Computed values

crystal	method	result
In4P3Sb under −1% strain	VASP (mBJ)	log10 of the direct electron Auger coefficient Cn -30.50 cm⁶/s; log10 of the direct hole Auger coefficient Cp -28.45 cm⁶/s; height of the lowest X or L valley 0.742 eV
Ga2AsSb	VASP (mBJ)	log10 of the direct electron Auger coefficient Cn -30.73 cm⁶/s; log10 of the direct hole Auger coefficient Cp -27.94 cm⁶/s; height of the lowest X or L valley 0.0842 eV
GaInAsSb at −2% strain	VASP (mBJ)	log10 of the direct electron Auger coefficient Cn -25.65 cm⁶/s; log10 of the direct hole Auger coefficient Cp -27.75 cm⁶/s; height of the lowest X or L valley 0.168 eV
In4AsP3 under +1.8% strain	golden rule with model ε(q) on k·p from HSE with spin-orbit coupling, exact exchange interpolated by composition	log10 of the direct electron Auger coefficient Cn -29.75 cm⁶/s
InAs at −2% strain	VASP (HSE06, coarse mesh)	log10 of the direct electron Auger coefficient Cn -27.59 cm⁶/s; log10 of the direct hole Auger coefficient Cp -27.60 cm⁶/s; height of the lowest X or L valley 1.08 eV
Ga2In2As3P at +0.1% strain	golden rule with model ε(q) on k·p from HSE with spin-orbit coupling, exact exchange interpolated by composition	log10 of the direct electron Auger coefficient Cn -29.40 cm⁶/s
AlGaIn2Sb4 under −2% strain	golden rule with model ε(q) on k·p from HSE with spin-orbit coupling, exact exchange interpolated by composition	log10 of the direct electron Auger coefficient Cn -28.06 cm⁶/s
AlGa2InSb4 under −1% strain	VASP (HSE06, coarse mesh)	log10 of the direct electron Auger coefficient Cn -28.49 cm⁶/s; log10 of the direct hole Auger coefficient Cp -28.61 cm⁶/s; height of the lowest X or L valley 0.0251 eV
AlIn3Sb4 under +0.7% strain	golden rule with model ε(q) on k·p from HSE with spin-orbit coupling, exact exchange interpolated by composition	log10 of the direct electron Auger coefficient Cn -29.58 cm⁶/s; log10 of the direct hole Auger coefficient Cp -29.40 cm⁶/s